r2SCAN predicts that the NaSrPd₆Si(1 1 0) surface [F4̄3m] has a surface energy of 1.25 J m-2.

PBEsol predicts that the BaLaNi₄In₄(1 0 0) surface [P2/m] (spin polarisation off) has a surface energy of 0.76 J m-2.

r²SCAN+rVV10 gives the (11-2) surface of TlCaF5·H2O [Cm] a surface energy of 0.53 J m-2.

r2SCAN gives the LaCo₃Ga₄(1 0 0) surface [P4/mmm] a surface energy of 1.30 J m-2.